{"compound": "GdY3RuI5", "space_group": "P42/nnm", "method": "r²SCAN", "net spin moment [Bohr magnetons per atom]": 0.00}
{"compound": "CoGaB", "space_group": "P2/c, monoclinic", "method": "r²SCAN", "remark": "the magnetic order is undecided", "net spin moment [Bohr magnetons per atom]": 0.00}